Calculated properties

* GaTi₄SiC₂ (No. 187): PBEsol N(E) within ~0.2 eV of EF 0.353 states/eV per atom, polycrystalline shear modulus in the Voigt-Reuss-Hill approximation 123.5 GPa, aggregate Young's modulus Y (VRH) 296.0 GPa, single-crystal elastic constant C11 321.8 GPa, single-crystal elastic constant C12 77.11 GPa, single-crystal elastic constant C13 90.89 GPa
* ZnGa2SiAs3P (Cm): r²SCAN+D4 computed energy band gap 1.46 eV
* Cd3Hg2Se5 (I-4m2), +2% uniaxial strain along [100], other dimensions held: MACE-MPA-0+D3(BJ) (machine-learned potential) frequency of the lowest Γ-point optical mode (negative values denote imaginary frequencies) 15.59 cm-1
* In₃Te₄ (No. 166), -0.75% [11̄00] uniaxial strain: BEEF-vdW atomic volume 33.4 Å^3/atom